First-principles data

| formula | symmetry | case | theory | remark | result |
|---|---|---|---|---|---|
| amorphous mixed oxide of indium, gallium and zinc in the atomic proportions 5:1:3 | - | O atom (bonded to 4 In; 3.78 Å from the defect) at an O vacancy (charge 0; the missing O was bonded to 3 In and 1 Zn; nearest metals In at 1.7 Å, In at 1.8 Å, In at 2.7 Å, Zn at 2.7 Å and In at 3.6 Å) | LAK on r2SCAN geometries | such values missed their lab check; a learned potential made the glass | quadrupole coupling C_Q of ¹⁷O 3.94 MHz |
| bixbyite In2O3 | Ia-3 | interstitial F next to interstitial F, charge -1, spin 1/2, about C1 symmetry, nucleus: F with 3 In at 2.19 to 2.26 Å and 3 O at 2.45 to 2.48 Å, part of the defect, 5.3 Å from the atom with the most spin | PBEsol on HSE06 geometries | - | net spin on the atom (in its Voronoi cell) 0.002 electrons |
| amorphous InGaZnO4 (cooled at 3 K/ps) | - | O atom (bonded to 2 Ga and 1 Zn; to 3 Ga without the defect; 2.70 Å from the defect) at an O vacancy (charge +2; the missing O was bonded to 1 In, 1 Ga and 2 Zn; nearest metals Zn at 2.1 Å, Zn at 2.3 Å, In at 2.5 Å, Zn at 3.0 Å and Ga at 3.1 Å) | DFT (r2SCAN) | such values missed their lab check; a learned potential made the glass; includes a lasting rearrangement of the glass | quadrupole coupling C_Q of ¹⁷O 3.64 MHz; field-gradient asymmetry η 0.71 |
| a Si dangling bond (backed by three Si) near the interface of SiO2 on Si0.75Ge0.25(001) strained to Si | - | 0.8 Å into the Si0.75Ge0.25 from interface 2, total charge 0, reaction: Si-H → bare Si + H on a nearby anion | HSE06 + transition-state theory with a kT/h prefactor | one path at one site in one model; this method missed its lab check | log10 of the zero-point-corrected forward rate per second (at 125 °C) -22.2; log10 of the zero-point-corrected forward rate per second (at 400 °C) -7.6 |